DFT results

amorphous In-Zn mixed oxide with a molar In-to-Zn ratio of 1:1, O atom (neighbours Zn at 2.04 Å (which has 4 O), Zn at 2.07 Å (4 O), In at 2.15 Å (5 O), In at 2.21 Å (6 O); 2.74 Å from the defect) at an O vacancy (charge 0; the missing O was bonded to 2 In and 2 Zn; nearest metals Zn at 1.6 Å, In at 2.0 Å, Zn at 2.1 Å, In at 2.3 Å and Zn at 3.4 Å), broadened by 1 eV, energy scale aligned to the experimental peak of ZnO by r2SCAN with a full core hole (remark: such values missed their lab check; a learned potential made the glass; it may ionize in a larger cell) => X-ray absorption onset E_onset at the O K edge (0.25 Mb criterion) 531.31 eV, intensity-weighted mean energy of the O K-edge absorption (528–548 eV) 538.22 eV, energy of the 1st of 2 peaks in the oxygen K-edge X-ray absorption spectrum 533.2 eV, energy of the 2nd of 2 maxima in the oxygen K-edge X-ray absorption spectrum 537.2 eV